First-principles data

PtRb$_2$Cl$_6$ [Fm$\bar{3}$m], oxygen replacing chlorine
functional: HSE
trap level E$_t$ − E$_v$ (+/0): 0.22 eV
trap depth E$_c$ − E$_t$ (+/0): 2.93 eV

AlGaP$_2$ [P$\bar{4}$m2], phosphorus-on-gallium antisite
functional: HSE
trap level E$_t$ − E$_v$ (2+/+): 1.16 eV
trap depth E$_c$ − E$_t$ (2+/+): 1.13 eV
trap level E$_t$ − E$_v$ (+/0): 1.36 eV
trap depth E$_c$ − E$_t$ (+/0): 0.93 eV
trap level E$_t$ − E$_v$ (0/-): 2.23 eV
trap depth E$_c$ − E$_t$ (0/-): 0.05 eV

Cd$_2$SeS [P$\bar{4}$m2], interstitial hydrogen atom
functional: r2SCAN+rVV10 with HSE06 band edges
remark: further charges may be stable
trap level E$_t$ − E$_v$ (+/-): 1.67 eV
trap depth E$_c$ − E$_t$ (+/-): 0.09 eV

Be$_2$Na$_4$K$_2$O$_5$ [P4$_2$/mnm], nitrogen replacing oxygen, Wyckoff 8j, x = 0.23, y = 0.23, z = 0.36
functional: DD-RSH-CAM
trap level E$_t$ − E$_v$ (+/0): 1.77 eV
trap depth E$_c$ − E$_t$ (+/0): 4.86 eV
trap level E$_t$ − E$_v$ (0/-): 5.26 eV
trap depth E$_c$ − E$_t$ (0/-): 1.36 eV

Hf3SnO8 [P2], interstitial Hf
functional: HSE
trap level E$_t$ − E$_v$ (4+/2+): 2.98 eV
trap depth E$_c$ − E$_t$ (4+/2+): 2.53 eV

BaLiAs [P$\bar{6}$m2], selenium replacing arsenic
functional: HSE
trap level E$_t$ − E$_v$ (+/0): 1.22 eV
trap depth E$_c$ − E$_t$ (+/0): 0.00 eV

alpha-TeO$_2$, vacant oxygen site
functional: DD-RSH-CAM
remark: further charges may be stable
trap level E$_t$ − E$_v$ (2+/0): 2.27 eV
trap depth E$_c$ − E$_t$ (2+/0): 2.67 eV

double perovskite TaYBa$_2$O$_6$ [Fm$\bar{3}$m], tantalum-on-yttrium antisite
functional: r2SCAN with HSE06 band edges
remark: The perfect crystal gains by a distortion that a defect or a carrier set off in another calculation, so it is probably unstable at 0 K, and these numbers are for the undistorted form
trap level E$_t$ − E$_v$ (2+/+): 4.60 eV
trap depth E$_c$ − E$_t$ (2+/+): 0.36 eV
trap level E$_t$ − E$_v$ (+/-): 4.79 eV
trap depth E$_c$ − E$_t$ (+/-): 0.18 eV